Calculated properties

NaAuNb4Br4F24 (P-1) by HSE => theoretical energy band gap 1.86 eV
PdCu₂Sb₂ (P1, No. 1) by r²SCAN+rVV10 => theoretical energy band gap 0.00 eV
Ni₃Ga₂Sb₄ (C2/m, No. 12) by r²SCAN+rVV10 => theoretical energy band gap 0.00 eV
RbLi(NO₃)₂ (R3̄, No. 148) by r²SCAN => theoretical energy band gap 3.17 eV